DFT results

Q: What does SevenNet-l3i5 (machine-learned potential) give for FePt6Cd (P4/mmm)?
A: The energy of formation is -0.2 eV/atom.